r2SCAN meta-GGA predicts that the (11-20) face of InBP2 (R3m) (t_film = 5.4 Å) has a surface energy of 0.22 J m⁻². DFT (PBEsol) gives the (010) face of SnGeO4 (Cmmm) (t_film = 13.1 Å) a surface energy of 1.12 J m⁻². MACE-MPA-0+D3(BJ) (machine-learned potential) predicts that the (11-20) face of Pt2Ti2GeSi (R3m) (t_film = 4.2 Å) has a surface energy of 2.18 J m⁻². PET-MAD-S 1.6 (machine-learned potential) gives the (110) surface of BaSi2 (I41/amd) (5.0 Å film) a surface energy of 0.56 J m⁻². DFT-LDA gives the (110) face of Ge2N2O (Cmc2_1) (t_film = 4.9 Å) (remark: doubtful: it includes the strain energy of another functional's geometry) a surface energy of 1.48 J m⁻². MACE-MPA-0 (machine-learned potential) gives the (001) face of CuBa2O3 (Immm) (t_film = 6.5 Å) a surface energy of 0.42 J m⁻². DFT (PBE) gives the (11-20) face of Ni3Ir (R-3m) (t_film = 6.5 Å) a surface energy of 2.27 J m⁻². DFT-LDA predicts that the (001) surface of AgCu (P4/nmm) (14.3 Å film) (remark: doubtful: it includes the strain energy of another functional's geometry) has a surface energy of 1.30 J m⁻². DFT (PBE) gives the (110) face of zincblende CdSe (F-43m) (t_film = 10.7 Å) (remark: doubtful: it includes the strain energy of another functional's geometry) a surface energy of 0.27 J m⁻². In experiments on TiO2 (rutile, P42/mnm), the mean surface energy is 2.2 J/m² (anhydrous surface). DFT-LDA gives the (110) surface of rutile TiO2 (P42/mnm) (9.7 Å film) (remark: doubtful: it includes the strain energy of another functional's geometry) a surface energy of 1.06 J m⁻². optB88-vdW predicts that the (010) surface of HfPtSi2 (Pmc21) (20.4 Å film) (remark: doubtful: it includes the strain energy of another functional's geometry) has a surface energy of 2.56 J m⁻². DFT (PBEsol) predicts that the (100) face of NbHfO4 (I-4m2) (t_film = 4.0 Å) has a surface energy of 0.79 J m⁻². MACE-MPA-0 (machine-learned potential) predicts that the (010) face of Al3PAs2 (Imm2) (t_film = 12.0 Å) has a surface energy of 0.63 J m⁻². When Co (Fm-3m) is measured, the mean surface energy is 2.282 J/m² (high temperature, near melting point). EAM (force field) gives the (0001) face of dhcp Co (P6_3/mmc) (t_film = 14.1 Å) a surface energy of 2.31 J m⁻². DFT-LDA predicts that the (11-20) face of CuPt-ordered AlGaAs2 (t_film = 8.0 Å) (remark: doubtful: it includes the strain energy of another functional's geometry) has a surface energy of 0.87 J m⁻². MACE-MPA-0 (machine-learned potential) gives the (11-20) face of ZnMgSe2 (P3m1) (t_film = 8.3 Å) a surface energy of 0.35 J m⁻². DFT (PBE) gives the (11-20) face of Cd2SSe (R-3m) (t_film = 5.9 Å) a surface energy of 0.62 J m⁻². PBE+D3(BJ) gives the (11-20) face of Si2CGe (R3m) (t_film = 7.0 Å) a surface energy of 1.43 J m⁻². MACE-MPA-0 (machine-learned potential) predicts that the (100) face of Al2GaAs3 (I-4m2) (t_film = 4.0 Å) has a surface energy of 0.60 J m⁻². DFT (PBE) gives the (110) face of D03 AlFe3 (t_film = 8.1 Å) a surface energy of 2.13 J m⁻². MACE-MPA-0 (machine-learned potential) gives the (110) surface of GdYN2 (P4/mmm) (4.9 Å film) a surface energy of 0.90 J m⁻². DFT (PBEsol) gives the (10-10) surface of Zr2VN3 (P-3m1) (8.1 Å film) (remark: doubtful) a surface energy of 2.56 J m⁻². DFT (PBE) gives the (110) face of V2CN (P4/mmm) (t_film = 8.3 Å) a surface energy of 1.10 J m⁻². r2SCAN meta-GGA predicts that the (110) face of δ-TiH2 (Fm-3m) (t_film = 14.1 Å) has a surface energy of 1.73 J m⁻². optB86b-vdW predicts that the (110) face of AlFe (Pm-3m) (t_film = 8.2 Å) (remark: doubtful: it includes the strain energy of another functional's geometry) has a surface energy of 2.32 J m⁻². EAM (force field) gives the (100) face of Cu5Ni (C2/m) (t_film = 12.2 Å) a surface energy of 1.46 J m⁻². DFT (PBE) gives the (101) surface of CoSn2 (I4/mcm) (10.4 Å film) a surface energy of 0.73 J m⁻². DFT (PBE) predicts that the (100) face of NbSiAs (P4/nmm) (t_film = 7.0 Å) (remark: doubtful: it includes the strain energy of another functional's geometry) has a surface energy of 1.90 J m⁻². PET-OMat-S (machine-learned potential) gives the (001) face of MnTe2 (Pa-3) (t_film = 6.3 Å) a surface energy of 0.35 J m⁻². As measured, Ag (Fm-3m) has a mean surface energy of 1.14 J/m² (crystal-vapour). vdW-DF-cx gives the (0001) surface of Ag (R-3m) (14.2 Å film) (remark: doubtful: it includes the strain energy of another functional's geometry) a surface energy of 1.17 J m⁻². PET-OMAD-S (machine-learned potential) predicts that the (100) surface of FeB-type TiSi (Pnma) (6.4 Å film) has a surface energy of 2.51 J m⁻². DFT (PBE) predicts that the (101) face of Sn2Mn (I4/mcm) (t_film = 10.3 Å) (remark: doubtful: it includes the strain energy of another functional's geometry) has a surface energy of 0.57 J m⁻².